Compound  Case  Theory  Remark  Harmonic vibrational frequency of the O-H stretch [cm-1]  r(O–H) [Å]  Bader charge of H [e]
interstitial H in amorphous InGaZnO4  charge +1, as a hydroxyl whose O is bonded to Ga at 1.91 Å, In at 2.27 Å, In at 2.57 Å, with the next O 1.81 Å from H  r2SCAN meta-GGA  a learned potential made the glass; this method's wavenumbers just missed their lab check  3400  0.982  0.60